Calculated properties

4H-SiC [P63mc], Sc on Si's site next to interstitial C, 4H polytype, charge -1, on the Si site with 4 C at 1.88 to 1.89 Å and the C site with 4 Si at 1.89 Å
functional: DFT (r2SCAN)
Bader charge of C (one atom 2.9 Å from the defect's centre): -2.68 e
Bader charge of C (mean over 2 atoms 3.2 Å from the defect's centre): -2.71 e
Bader charge of Si (mean over 2 atoms 3.5 Å from the defect's centre): 2.75 e
Bader charge of Si (mean over 2 atoms 3.6 Å from the defect's centre): 2.73 e
Bader charge of C (one atom 3.7 Å from the defect's centre): -2.70 e
Bader charge of Si (one atom 3.9 Å from the defect's centre): 2.73 e